- wurtzite HgS [P6_3mc]: PBE unit-cell parameter a 4.246 Å, cell parameter along the c axis 6.931 Å, ρ 7.141 g/cc, avg. NN distance rNN 2.596 Å, min. S–1NN distance 2.596 Å, longest S–neighbour distance in the first coordination sphere 2.610 Å; vs measured: HgS (phase not stated): density 8.1 g/cm³
- KLaSn2O6 [Amm2]: PET-OMat-S (machine-learned potential) cell volume per atom 13.9 Å³ per atom
- ordered Hg0.5Cd0.5Se0.5Te0.5 [Pmm2], (010) in-plane biaxial strain of -1.5%: Stillinger-Weber (force field) energy relative to the unstrained structure 3.598 meV per atom, mean biaxial stress (tension positive) -1.256 GPa
- B2 CoAl [Pm-3m], +1.5% [111] uniaxial strain: SevenNet-0 (machine-learned potential) softest optical mode frequency at q = 0 (negative if unstable) 226.2 1/cm
- Au2MnGeS4 [I-42m]: PBEsol theoretical energy gap 0.00 eV
- AgCuO [Cmcm]: PBE+D3(BJ) hole effective mass (harmonic mean over directions) 0.904 m₀
- InBN2 [P3m1], at 4 gigapascals: GW (G₀W₀@PBE) theoretical smallest valence-to-conduction band gap at the same k-point 1.562 eV
- ordered In0.4Al0.6Sb [R3m]: PET-OMat-S (machine-learned potential) cell volume per atom 32.6 Å³ per atom
- CrRu4NbN6 [P-3m1]: PET-OMat-S (machine-learned potential) C44 68.81 GPa, Hill-averaged Poisson ratio 0.383, polycrystalline longitudinal sound velocity 6.443 km/s, aggregate shear-wave velocity VS 2.808 km/s, ΘD (elastic) 442.0 K
- MoTe2, 2D form, in-plane strain: +1%, biaxial: rev-vdW-DF2 hole effective mass (harmonic mean over directions) 0.667 m₀, energy relative to the unstrained structure 2.187 meV per atom, mean normal membrane stress (tension positive) 1.033 N/m
- CoNiSi2 [P21]: r2SCAN+rVV10 theoretical energy gap 0.00 eV
- B2 AlNi: PBEsol C44 127.8 GPa; vs measured: C44 112 GPa (B2, single crystal, 298 K)
- LiBaAs [P-6m2], (0001) in-plane biaxial strain of -2.4%: r²SCAN energy relative to the unstrained structure 10.82 meV per atom, mean biaxial stress (tension positive) -2.521 GPa
- TiWO5 [Pm], -2% biaxial strain in the (001) plane: PET-OMat-S (machine-learned potential) energy relative to the unstrained structure 14.66 meV per atom, mean biaxial stress (tension positive) -9.262 GPa
- ZrPtS4 [P2/c]: PBE+D3(BJ) (remark: without LO-TO splitting) top zone-centre optical mode 340 1/cm
- NiCuIn [P3m1], at 5 gigapascals: PBEsol cell volume per atom 13.5 Å³ per atom
- ordered GaSe0.75S0.25 [Pm]: GW (G₀W₀@PBE) theoretical smallest valence-to-conduction band gap at the same k-point 1.874 eV
- LiHgP [F-43m], +1% biaxial strain in the (111) plane: PET-MAD-S 1.6+D3(BJ) (machine-learned potential) softest optical mode frequency at q = 0 (negative if unstable) 143.9 1/cm
- ordered Si2.5Ge0.5N4 [Pm], -1.5% [100] uniaxial strain: GFN1-xTB (tight binding) hole effective mass (harmonic mean over directions) 1.680 m₀
- AlBAs2 [C2/m]: r2SCAN+rVV10 theoretical energy gap 0.00 eV
- ordered W0.75Mo0.25Se1.5Te0.5 [Pm], (001) in-plane biaxial strain of -1.6%: PBE+D3(BJ) cell volume per atom 20.5 Å³ per atom
- ordered Ge0.125Si0.875 [Pmm2], at 1 gigapascals: PET-OMat-S (machine-learned potential) (remark: without LO-TO splitting) top zone-centre optical mode 503 1/cm
- ordered Si0.5Ge0.5 [I-4m2]: PBE heat of formation 0.32 eV atom⁻¹
- HgSe [F-43m], fixed HgS cell: B3PW91 theoretical smallest valence-to-conduction band gap at the same k-point 0.452 eV; vs measured: unstrained HgSe (F-43m): band gap 0.0 eV (zero-gap material)